Simulation summary

Sn2PbSiO8 in C2/m was studied in PET-OMAD-S (machine-learned potential), where its volume equals 11.4 Å³ per atom.
Cu2SnGeAs4 in I-4 was studied in DFT-PBEsol, where its volume equals 22.2 Å³ per atom.
AcRhH6 in R-3m was studied in r2SCAN+D3(BJ)-ATM+SOC, where its volume equals 10.0 Å³ per atom.
Within DFT-PBEsol, SiN2 in Pa-3 (-2.4% biaxial strain in the (001) plane) is found to have a volume of 7.0 Å³ per atom.
Within DFT-r2SCAN, chalcopyrite CdGeAs2 in I-42d is found to have a volume of 25.3 Å³ per atom.
Within r2SCAN+SOC, AgAcPb2Se4 in I4/mmm is found to have a volume of 28.9 Å³ per atom.
Within DFT (LDA), AlSbO4 in P3_121 is found to have a volume of 14.2 Å³ per atom.
Within DFT-r2SCAN, MgCdS2 in R3m (at 1.5 GPa) is found to have a volume of 23.4 Å³ per atom.
NaIn2GaI4 in P2/m (-0.75% uniaxial strain along [001]) was studied in DFT-PBEsol, where its volume equals 36.2 Å³ per atom.
CaAu in Cmcm was studied in DFT-PBEsol, where its volume equals 24.5 Å³ per atom.
Within SCAN+rVV10, Tl4GeBi2S in I-42m is found to have a volume of 34.2 Å³ per atom.
Mo4Se5Te3 in P3m1 was studied in optB86b-vdW, where its volume equals 22.2 Å³ per atom.
AlBN2 in Cm (-0.5% biaxial strain in the (010) plane) was studied in r2SCAN+rVV10, where its volume equals 8.5 Å³ per atom.
Within HISS, La2PdCuGe2 in P-6m2 is found to have a volume of 22.7 Å³ per atom.
ZnAl2SnP4 in I-42m was studied in PET-OMAD-S (machine-learned potential), where its volume equals 21.3 Å³ per atom.
Within r2SCAN+SOC, LaRu2Si2N in I4/mmm (-3% uniaxial strain along [110]) is found to have a volume of 15.8 Å³ per atom.